DFT results

[PET-OMat-S (machine-learned potential)] ZrTiSeS3O2, two-dimensional crystal, both in-plane lattice constants changed by +2%: ΔE vs. the undeformed cell = 5.594 meV atom⁻¹, avg. in-plane σ2D (tension > 0) = 2.010 N/m
[DFT (LDA)] MoZrSe4 (space group P-6m2), -2% biaxial strain in the (0001) plane: ΔE vs. the undeformed cell = 10.71 meV atom⁻¹, mean in-plane stress σ∥ (positive = tensile) = -4.058 GPa
[PET-OMat-S (machine-learned potential)] cubic iron copper iridium selenide (FeCuIr4Se8) (space group F-43m, #216), uniaxial strain ∥ [001]: +1% (remark: not the ground state): ΔE vs. the undeformed cell = 0.495 meV atom⁻¹, applied uniaxial stress (σ > 0 for tension) = 0.800 GPa
[GFN1-xTB (tight binding)] GeSi4 (space group R-3m), +1.5% uniaxial strain along [1-100], other dimensions held: ΔE vs. the undeformed cell = 2.272 meV atom⁻¹, applied uniaxial stress (σ > 0 for tension) = 2.119 GPa